{"compound": "non-crystalline In-Ga oxide of metal composition In:Ga = 2:1", "system": "O atom (bonded to 2 In and 1 Ga at 1.81 to 2.17 Å), non-defective cell, melt-quench realization 5", "method": "LAK on r²SCAN geometries", "remark": "such values missed their lab check; a learned potential made the glass", "oxygen-17 quadrupolar coupling C_Q [MHz]": 2.81}
{"compound": "Zn on Ga's site with added H near the interface of Al2O3 on GaN(0001)", "system": "3.4 Å from the Al2O3/Ga-face GaN(0001) interface (interface 1), on the GaN side", "method": "HISS", "remark": "one site in one model; not checked against measurements", "binding energy of H relative to a free H atom (positive if bound), charge state 0 before and after binding [eV]": 4.17, "energy cost of removing the bound H as a free atom with the Fermi energy at the valence band edge Ev of GaN [eV]": 4.17, "Eb vs. free H atom (EF = Ev + Eg/2 in GaN, > 0 if bound) [eV]": 2.67, "hydrogen binding energy referenced to the isolated atom in the n-type limit (Fermi energy at the CBM of GaN, positive if favorable) [eV]": 0.64}